Computed values

- L12 Ni₃Pd: DFT (r2SCAN) E_form 0.04 eV per atom
- Hf₂TaC₂Te [P6₃/mmc]: DFT (r2SCAN) Wulff-shape surface energy Σγ_hkl A_hkl/ΣA_hkl 0.83 J/m^2, Wulff area fraction of the main facet family 61 %, Wulff shape flatness 3.41, equilibrium crystal shape (ECS) elongation 1, ECS sphericity 0.72, E_f of a 5 nm nanoparticle -0.663 eV per atom
- BeAl₄B₂O₁₀ [Pc], interstitial H atom: DFT (r2SCAN) binding energy of a single interstitial H atom -3.49 eV, ΔV on adding one H atom 3.7 Å^3, change in total cell magnetisation on addition of one hydrogen atom 1 μ_B
- Al₂Si₂B₂O₅N₂(PO₄)(OH) [P1]: DFT (r2SCAN) shear modulus 28 GPa, elastic modulus (E) 71 GPa